Computed values

ordered In$_{0.5}$Ga$_{0.5}$As$_{0.5}$Sb$_{0.5}$(110) surface (P4mm, tetragonal), 16.1 Å film | LDA (remark: doubtful: it includes the strain energy of another functional's geometry) | E$_{surf}$: 0.36 J m⁻²
ordered Hg$_{0.5}$Zn$_{0.5}$Se$_{0.5}$Te$_{0.5}$ (P$\bar{4}$m2, tetragonal), Li substitutional on Zn (LiZn) (next to 4 Se), 1 in 8 | vdW-DF2 (remark: doubtful: it includes the strain energy of another functional's geometry) | substitutional energy: -0.72 eV